Calculated properties

Crystal & Case & Theory & Remark & Co 2p3/2 binding energy shift relative to the substrate peak [eV] \\
\hline
bare Co(0001) & surface Co atom (bonded to 9 Co, and to Si and I of the adsorbate; 0.1 Å above the adsorbate-free surface's top heavy atom; one of 2 alike) beside reacted SiI4 (split into Si (on Co) and 4 × I (on Co)), coverage 1.19 per nm² & PBEsol ΔSCF on r2SCAN+rVV10 geometries & its lab check passed, but had no case like this; other products may be lower; about the mean of a spin-split line & -0.18 \\